tetragonal ZrTi2Ga4 in I4/mmm by PET-OMAD-S (machine-learned potential) -> formation enthalpy -0.58 eV atom⁻¹
orthorhombic Ti2NbAl3 in Cmmm by r2SCAN -> formation enthalpy -0.44 eV atom⁻¹
tetragonal Ti2CoAl3 in P4/mmm by WC (remark: doubtful: it includes the strain energy of another functional's geometry) -> formation enthalpy -0.48 eV atom⁻¹
hexagonal Cs3AgO in P63/mmc by PBEsol -> formation enthalpy -0.61 eV atom⁻¹
Ag2HgSiS4 in I-42m by r2SCAN+D4 (remark: doubtful: it includes the strain energy of another functional's geometry) -> formation enthalpy -0.45 eV atom⁻¹
BaMgS2O8 in R-3 by MACE-MPA-0 (machine-learned potential) -> formation enthalpy -2.26 eV atom⁻¹
trigonal Ba3Se2Te in P-3m1 by PBEsol -> formation enthalpy -1.97 eV atom⁻¹
tetragonal CuFeSb in P4/nmm by optB86b-vdW (remark: doubtful: it includes the strain energy of another functional's geometry) -> formation enthalpy 0.04 eV atom⁻¹
monoclinic ordered CdS0.25Te0.75 in Cm by optB88-vdW -> formation enthalpy -0.43 eV atom⁻¹
tetragonal Ti4Nb4SeS3 in I4mm by SevenNet-l3i5 (machine-learned potential) (remark: doubtful: it includes the strain energy of another functional's geometry) -> formation enthalpy -0.80 eV atom⁻¹
rhombohedral Ga2AlB2P5 in R3m by PET-OMAD-S (machine-learned potential) -> formation enthalpy -0.22 eV atom⁻¹
trigonal TaWNb2S8 in P3m1 by rVV10 -> formation enthalpy -1.08 eV atom⁻¹
tetragonal HfZrPd2Cu2Al2 in P-4m2 by r2SCAN+SOC -> formation enthalpy -0.62 eV atom⁻¹
cubic TaMo3 in Fm-3m by MACE-MPA-0 (machine-learned potential) -> formation enthalpy -0.11 eV atom⁻¹
tetragonal W2Co in I4/mcm by LDA (remark: doubtful: it includes the strain energy of another functional's geometry) -> formation enthalpy -0.04 eV atom⁻¹
rhombohedral Na2LiInCl6 in R3 by LDA -> formation enthalpy -1.83 eV atom⁻¹
orthorhombic TiO3 in Cmcm by rVV10 -> formation enthalpy -2.28 eV atom⁻¹
rhombohedral AgCuAl2 in R3m by PET-OMat-S (machine-learned potential) -> formation enthalpy -0.08 eV atom⁻¹
monoclinic Sc6In3P2N in C2/m by PET-OMat-S (machine-learned potential) -> formation enthalpy -1.00 eV atom⁻¹
tetragonal AlPS4 (aluminum thiophosphate) in I-4 by r2SCAN+D4 -> formation enthalpy -0.76 eV atom⁻¹
rhombohedral SrIn2SnO6 in R3 by LDA -> formation enthalpy -2.19 eV atom⁻¹
monoclinic Sr2Mg2Ag4Al3In in Cm by SOGGA -> formation enthalpy -0.22 eV atom⁻¹
rhombohedral Ru3Mo3Al2 in R32 by PET-OMAD-S (machine-learned potential) -> formation enthalpy -0.17 eV atom⁻¹
monoclinic CsAuTe3 in C2/c by PET-OMat-S (machine-learned potential) -> formation enthalpy -0.46 eV atom⁻¹
orthorhombic Ta2O5 (tantalum pentoxide) in Cmmm, input structure: Cmmm, No. 65 by LDA -> formation enthalpy -3.19 eV atom⁻¹ [lab value: Ta2O5 (phase not stated): formation enthalpy -2062 kJ/mol]
tetragonal Au3In in P4/mmm by r2SCAN+SOC -> formation enthalpy -0.12 eV atom⁻¹
orthorhombic PdO2F in C2221 by vdW-DF-C09 -> formation enthalpy -0.83 eV atom⁻¹
Ti2SiGe in P2/m by LDA+SOC (remark: doubtful: it includes the strain energy of another functional's geometry) -> formation enthalpy -0.57 eV atom⁻¹
rhombohedral Hf2N (dihafnium nitride) in R-3m by BLYP -> formation enthalpy -1.24 eV atom⁻¹
LiGaTe2 in I4/mcm by HSE06 -> formation enthalpy -0.62 eV atom⁻¹
tetragonal BaMgSF2 in P4mm by PBEsol -> formation enthalpy -2.88 eV atom⁻¹
MoSi5C6 in P3m1 by PET-OMAD-S (machine-learned potential) -> formation enthalpy -0.09 eV atom⁻¹